compound; symmetry; theory; result
sodium gold germanide NaAuGe; No. 44; DFT-r2SCAN; ρph(300 K) along the best-conducting direction (r2SCAN) 12.44 μΩ-cm
hafnium gallium germanide Hf4GaGe; No. 97; DFT-r2SCAN; ρph(300 K) along the best-conducting direction (r2SCAN) 19.75 μΩ-cm
Rh2In2Sn; P-3m1; DFT-r2SCAN; "ρph(300 K) along the best-conducting direction (r2SCAN) 9.81 μΩ-cm; r2SCAN electrical resistivity anisotropy ratio (max/min) 1.55; ρph(77 K) from Ziman's formula with r2SCAN 2.00 μΩ-cm; temperature coefficient of resistivity (TCR) due to electron-phonon scattering at room temperature, calculated with r2SCAN 0.352 % per K; Drude relaxation time at room temperature (r2SCAN) 15.1 fs; intraband plasma energy at the r2SCAN level 5.39 eV"
scandium hafnium nitride ScHf5N5; No. 12; DFT-r2SCAN; ρph(300 K) along the best-conducting direction (r2SCAN) 30.04 μΩ-cm
BaCu3As2; C2/m; DFT-r2SCAN; ρph(300 K) along the best-conducting direction (r2SCAN) 25.04 μΩ-cm
Ti2CN; No. 166; DFT-r2SCAN; "ρph(300 K) along the best-conducting direction (r2SCAN) 12.73 μΩ-cm; r2SCAN electrical resistivity anisotropy ratio (max/min) 1.06; ρph(77 K) from Ziman's formula with r2SCAN 0.59 μΩ-cm; temperature coefficient of resistivity (TCR) due to electron-phonon scattering at room temperature, calculated with r2SCAN 0.498 % per K; Drude relaxation time at room temperature (r2SCAN) 9.4 fs; intraband plasma energy at the r2SCAN level 6.33 eV"
lithium copper selenide LiCu2Se2; No. 115; DFT-r2SCAN; "ρph(300 K) along the best-conducting direction (r2SCAN) 27.49 μΩ-cm; r2SCAN electrical resistivity anisotropy ratio (max/min) 11.71; ρph(77 K) from Ziman's resistivity formula 6.96 μΩ-cm; temperature coefficient of resistivity (TCR) due to electron-phonon scattering at room temperature, calculated with r2SCAN 0.357 % per K; Drude relaxation time at room temperature (r2SCAN) 17.1 fs; intraband plasma energy at the r2SCAN level 2.69 eV"
Er3CSe2; No. 164; DFT-r2SCAN; "ρph(300 K) along the best-conducting direction (r2SCAN) 27.77 μΩ-cm; r2SCAN electrical resistivity anisotropy ratio (max/min) 1.05; ρph(77 K) from Ziman's formula with r2SCAN 4.88 μΩ-cm; temperature coefficient of resistivity (TCR) due to electron-phonon scattering at room temperature, calculated with r2SCAN 0.368 % per K; Drude transport lifetime τtr at room temperature 9.5 fs; intraband plasma energy at the r2SCAN level 4.28 eV"
yttrium ruthenium gallium germanide Y2RuGa4Ge2; No. 139; DFT-r2SCAN; ρph(300 K) along the best-conducting direction (r2SCAN) 38.45 μΩ-cm
Ba2Pt; R-3m; DFT-r2SCAN; "ρph(300 K) along the best-conducting direction (r2SCAN) 20.99 μΩ-cm; r2SCAN electrical resistivity anisotropy ratio (max/min) 1.14; ρph(77 K) from Ziman's formula with r2SCAN 5.05 μΩ-cm; temperature coefficient of resistivity (TCR) due to electron-phonon scattering at room temperature, calculated with r2SCAN 0.339 % per K; Drude relaxation time at room temperature (r2SCAN) 33.1 fs; intraband plasma energy at the r2SCAN level 2.60 eV"
Y-Ag compound YAg; No. 221; DFT-r2SCAN; "ρph(300 K) along the best-conducting direction (r2SCAN) 18.25 μΩ-cm; r2SCAN electrical resistivity anisotropy ratio (max/min) 1.00; ρph(77 K) from Ziman's formula with r2SCAN 3.89 μΩ-cm; temperature coefficient of resistivity (TCR) due to electron-phonon scattering at room temperature, calculated with r2SCAN 0.343 % per K; Drude relaxation time at room temperature (r2SCAN) 10.4 fs; intraband plasma energy at the r2SCAN level 5.09 eV"
Hf5B6; Cmmm; DFT-r2SCAN; ρph(300 K) along the best-conducting direction (r2SCAN) 10.92 μΩ-cm